First-principles data

crystal & symmetry & theory & result \\
\hline
Ru2RhPt & P3m1 & SevenNet-0 (machine-learned potential) & bulk modulus 262 GPa \\
cubic Ca3AsI3 & Pm-3m & r2SCAN & elastic constant C44 15.86 GPa; Poisson's ratio (Hill average) 0.234; longitudinal speed of sound in a polycrystal 3.941 km/s; transverse speed of sound in a polycrystal 2.323 km/s; elastic Debye temperature 235.2 K \\